The (10-10) face of Co2Rh7 (space group P-31m) (7.9-Å-thick slab) was studied in HSE06 (remark: not the ground state), where its computed band-gap energy equals 0.0 eV.

A two-dimensional (2D) nanosheet of S5TeZr3 (space group P31m) (3 layers thick) was studied in HISS, where its computed band-gap energy equals 1.8 eV.

Pd6Pt2ZnCd3 (space group I4mm) was studied in HSEsol, where its computed band-gap energy equals 0.0 eV.

Within HSE06, Hf4MoPd (space group P4/mmm) is found to have a computed band-gap energy of 0.0 eV.